Calculated properties

compound, space group, method, average volume per atom [Å^3/atom]
TaW4MoN6, P3m1, r²SCAN, 12.0